DFT results

TiAl (titanium aluminide) in P4/mmm, tetragonal, cleavage fracture on (100) planes, L10 structure, cut between atomic planes 1.99 Å apart, with Ti and Al outermost on both sides by r²SCAN (remark: r2SCAN probably overstates the clean faces' magnetism) => maximum local magnetic moment at a rigid opening of 0.45 Å 0.37 μ_B, maximum local magnetic moment at a rigid opening of 0.6 Å 0.38 μ_B, maximum local magnetic moment at a rigid opening of 0.71 Å 0.40 μ_B, maximum local magnetic moment at a rigid opening of 0.8 Å 0.64 μ_B, maximum local magnetic moment at a rigid opening of 1.05 Å 0.75 μ_B, maximum local magnetic moment at a rigid opening of 1.4 Å 0.80 μ_B
AlOs in Pm-3m, cubic, freestanding [111]-oriented nanowire, 0.57 nm in diameter,, 10 atoms per repeat, as Al5Os5 by PBEsol on rescaled r2SCAN geometries (remark: partly reconstructed from the ideal cut; functionals differ widely on its moments) => max. site magnetic moment 0.14 μ_B, minimum local magnetic moment (negative if antiparallel to the largest) 0.00 μ_B, net magnetic moment per 10-atom cell (sum of atomic moments) 0.38 μ_B
BeTe (beryllium telluride) in F-43m, cubic, cleavage fracture on (100) planes, cut between atomic planes 1.42 Å apart, with Be outermost on one side and Te on the other by r²SCAN => maximum local magnetic moment at a rigid opening of 1.9 Å 0.16 μ_B, maximum local magnetic moment at a rigid opening of 2.6 Å 0.22 μ_B, maximum local magnetic moment at a rigid opening of 3.6 Å 0.24 μ_B
Ru (ruthenium) in P6_3/mmc, hexagonal, freestanding 0.68-nm-thick (11-20)-oriented thin film, 5 atomic layers, with 5 O atoms/nm² adsorbed in an ordered layer on the top face by r²SCAN (remark: magnetic here, unlike the bulk, perhaps spuriously; functionals differ widely on its moments) => max. site magnetic moment 1.02 μ_B, minimum local magnetic moment (negative if antiparallel to the largest) -0.62 μ_B, net magnetic moment per 11-atom cell (sum of atomic moments) 0.71 μ_B